DFT results

Calculations on Hg7Se6Te (R3m) with HSE06 hybrid DFT yield a calculated E_gap of 0.00 eV.
Calculations on rhombohedral SnRbSb (R3m) with PET-OMat-S+D3(BJ) (machine-learned potential) yield an arithmetic mean of the Voigt and Reuss shear moduli of 15.25 GPa, a VRH-averaged elastic modulus E of 37.59 GPa, a C11 of 46.95 GPa, a C12 of 15.49 GPa, a C13 of 11.08 GPa and a C33 of 42.46 GPa.
With HSEsol, we obtain for orthorhombic Cu2RaCl6 (Immm) (remark: doubtful: it relaxed to a cell whose proportions differ from the given one's by over 8%) an average DOS within approximately ±0.2 eV of the Fermi level of 0.151 states/eV per atom.
With r²SCAN+SOC, we obtain for monoclinic AgCuV10 (C2/m) an average DOS within approximately ±0.4 eV of the Fermi level of 1.038 states/eV per atom.